DFT results

When TiNb6In in Pm-3 is calculated with r²SCAN, the energy of formation is -0.05 eV per atom.